When antipolar orthorhombic (Pbca) Hf0.5Zr0.5O2 doped with 6.25 cat.% Sc, charge-compensated by oxygen vacancies on 1.56% of the O sites (fully relaxed, single Hf15Zr15Sc2O63 SQS) is calculated with LDA (remark: not checked against measurements), the shortest lattice parameter of the pseudocubic cell is 4.968 Å, the intermediate axis length of the pseudocubic unit cell is 5.027 Å and the long-axis lattice parameter of the pseudocubic cell is 5.185 Å.